{"formula": "monoclinic GaH2(BH4)", "sg": "#15", "xc": "r2SCAN+rVV10 shifted to the HSE06 gap", "refractive index in the long-wavelength limit": 1.71, "ε_inf": 2.93, "refractive index at a wavelength of 589 nm": 1.74, "birefringence Δn at long wavelengths": 0.082, "birefringence at 589 nm": 0.089, "constringence": 36}
{"formula": "Gd6Al2GeS14", "sg": "P3", "xc": "r2SCAN", "energy above the convex hull [meV per atom]": 0.0, "cohesive energy Ec [eV/atom]": 5.21, "crystallographic density Dx [g/cm3]": 5.09}